First-principles data

Compound & Case & Theory & Remark & Result \\
\hline
OH-functionalized amorphous SiO2 (4.1 groups/nm²) & reaction O-H* + O-Pd(acac)* → (O)2Pd* + Hacac (later ligand exchange; following O-H* + Pd(acac)2 → O-Pd(acac)* + Hacac; the grafted Pd is bonded to one O and one OH of the surface), 1.45 nm² surface cell & HSE06-D3(BJ)//r2SCAN+rVV10 & one patch of a glass that a learned potential made; the initial surface has a lower form & calculated gap of the thin slab with its surface states (before the step) 4.12 eV; highest occupied level of the slab (before the step, relative to vacuum) -6.74 eV; lowest unoccupied level of the slab (before the step, relative to vacuum) -2.62 eV \\
Si(001) 2x1 (rest of the surface covered with Cl) & reaction Si2Cl6(g) → Si2Cl5* + Cl* (dissociative adsorption) at the two atoms of one dimer (bare Si and bare Si), 2.36 nm² surface cell & HSE06-D3(BJ)//r2SCAN+rVV10 & its k-points omit Γ, so the gap may be too wide & calculated gap of the thin slab with its surface states (before the step) 1.56 eV; highest occupied level of the slab (before the step, relative to vacuum) -6.32 eV; lowest unoccupied level of the slab (before the step, relative to vacuum) -4.76 eV; calculated gap of the thin slab with its surface states (at the transition state) 2.11 eV; calculated gap of the thin slab with its surface states (with the products adsorbed) 2.29 eV \\
a-Si3N4 slab carrying 4.3 F and 4.3 NH per nm² of surface & etch step (*N)2SiF2 + H(g) → (*N)SiHF2 + *N• (H• breaking the Si-N back bond, from the Si side; once the site has reacted with 1 HF), Si–F = 1.58/1.58 Å and Si–N = 1.72/1.74 Å for one Si of the site before scission of its 1.74 Å bond, 1.16 nm² supercell & HSE06-D3(BJ)//r2SCAN+rVV10 & one patch of a glass that a learned potential made; one site of one small amorphous model; the surface is metastable, as it has a lower form & calculated gap of the thin slab with its surface states (before the step) 5.05 eV; highest occupied level of the slab (before the step, relative to vacuum) -6.97 eV; lowest unoccupied level of the slab (before the step, relative to vacuum) -1.92 eV \\
Ge(100)-2×1 with the dangling bond of every dimer atom saturated by one H & etch step F2(g) → F (on a further Ge) + F (on the site's own Ge), with none of the surface's bonds parted, though Ge-Ge is stretched to 3.0 Å (the first reaction of F2 near the Ge-Ge back bond of (*Ge)2(*GeH)GeH), 1.28 nm² supercell & HSE06-D3(BJ)//r2SCAN+rVV10 & its k-points omit Γ, so the gap may be too wide & calculated gap of the thin slab with its surface states (before the step) 1.75 eV; highest occupied level of the slab (before the step, relative to vacuum) -5.11 eV; lowest unoccupied level of the slab (before the step, relative to vacuum) -3.36 eV \\